Simulation summary

At the r2SCAN meta-GGA level, the (10-10) surface of TiMnGaC in P63mc (12.8 Å film) (remark: doubtful) shows a work function of 3.8 eV.
At the HSE06 hybrid DFT level, $\mathrm{Sb_{Si}}$ (site 5 of 5) in GeSi$_{11}$ in P31m, no. 157 (1 in 66) shows a substitution energy of 1.2 eV.